First-principles data

asymmetric coincidence boundary in fcc Ir (Σ27, 35.4°, (1 -4 1)∥(-11 -4 5)) with an O interstitial, site no. 64 of 123 in order of increasing energy from a machine-learning potential, 1.06 solutes per nm² by PBEsol with spin–orbit coupling + Landauer transport (remark: the same calculation in r2SCAN missed its lab check on pure metals' clean boundaries) => specific resistance added to the clean boundary's 0.117 fΩ m², specific resistance 0.766 fΩ m², mean electron reflection probability (incident from the (1 -4 1) grain) 59.8 %, mean electron reflection probability (incident from the (-11 -4 5) grain) 59.5 %, Landauer conductance per area 0.7790 ×10¹⁵ S/m²
Cl at the Σ3 (111)[1-10] STGB of W (bcc), interstitial occupancy, solute areal density of 2.87×10¹⁴ cm⁻² by r²SCAN + Landauer transport (remark: this method missed its lab check on pure metals' clean boundaries; the solute changed the boundary's structure; the functionals differ widely on the added resistance; may not be converged; the boundary changed form in its last relaxation) => specific resistance added to the clean boundary's -0.21 fΩ m², specific resistance 1.26 fΩ m², mean electron reflection probability 51.5 %, Landauer conductance per area 0.4098 ×10¹⁵ S/m²